crystal; space group; system; method; remark; E_form of the lowest-energy stoichiometric antisite pair [eV]
GeHg2Te4; I-4; elements: metals; r2SCAN+rVV10; -; 0.96
Nb2Ge; Pnma; elements: metals; PBEsol; -; 3.94
TbNiAl2; Cmcm; -; r2SCAN; -; 1.80
OsSb2Se; P2_1/c; elements: metals; PBEsol; -; 4.43
CuKNpS3; Cmcm; elements: metals; r2SCAN; another defect is cheaper; 3.02
Rb2S2Se3ThZn2; Cmcm; elements: metals; r2SCAN; -; 1.97
CsLa2AgSe4; Cmcm; elements: metals; r2SCAN; -; 2.28
Ni5Pt4; I4/mmm; -; r2SCAN; -; -0.16
SiTi3; P4_2/n; elements: metals; r2SCAN; -; 2.82
BaNaO6TaZr; P4/nmm; elements: metals; r2SCAN; -; 0.13
Cu5La3; Pnma; elements: metals; r2SCAN; another defect is cheaper; 1.60
C14 Ru2Y; -; elements: metals; r2SCAN; -; 3.15